Simulation summary

* Ga₂In₂BAs₅ [R3m, rhombohedral]: DFT (PBEsol) lowest optical phonon at the zone centre (negative if imaginary) 35.08 cm⁻¹